First-principles data

[RPBE + transition-state theory with a kT/h prefactor] regular As-As bond near the Al2O3/As-terminated In0.5Ga0.5As(001) interface, 1.2 Å into the In0.5Ga0.5As from interface 1, the upper As-terminated (001) face of In0.5Ga0.5As against Al2O3, total charge 0, reaction: among the atoms of As-As + NH3, a step that breaks As-Al, O-Al and N-H and forms As-H (remark: one path at one site in one model; a more direct path may be much lower; the products have a lower arrangement; not checked against measurements): base-10 logarithm of the reverse rate constant (s⁻¹) including zero-point energy at 125 °C = 1.7, base-10 logarithm of the reverse rate constant (s⁻¹) including zero-point energy at 400 °C = 6.5
[RPBE//r²SCAN+rVV10] adsorbate-free Si(111) 2×2 reconstruction with adatoms and rest atoms, etch step CH3F(g) → CH3 (on 1 Si) + F (on 1 Si) (CH3F breaking its C-F bond), 1.54 nm² surface cell (remark: not checked against measurements): binding energy of the reactant on the surface before reaction (negative if bound) = 0.09 eV, reaction energy from the separated reactants to the product = -3.25 eV
[DD-r²SCAN] monoclinic ZrO2 [P2_1/c], N substituting for O (N_O), O sublattice position coordinated by 3 Zr atoms, mean separation 2.09 Å, total spin magnetization 1 μB (charge state +4), 0 μB (charge state +3), metastable state of the +4 defect (remark: it has rearranged away from the named sites; one charge is never the lowest (negative U); the spin is unsure; the host also self-traps holes; such values missed their lab check): Eem for hole capture at q = +3 (vertical, if radiative) = 0.44 eV, vertical absorption energy for exciting a valence band electron to the defect at charge +4 = 3.17 eV
[DD-PBE0 on HSE06 geometries] monoclinic HfO2 [P2_1/c], Y substituting for Hf paired with N substituting for O (Y_Hf–N_O), charge +3, spin 1/2, on the O site with 3 Hf at a mean 2.08 Å, about C1 symmetry, nucleus: O with 1 N at 1.36 Å and 3 Hf at 2.26 to 2.36 Å, 1.36 Å from the atom with the most spin: a_iso(¹⁷O) = -12.8 MHz, A_dip(¹⁷O) (A∥ = A_iso + 2A_dip) = -22.0 MHz, e²qQ/h for ¹⁷O = -12.2 MHz, net unpaired spin inside the atomic Voronoi polyhedron = 0.114 electrons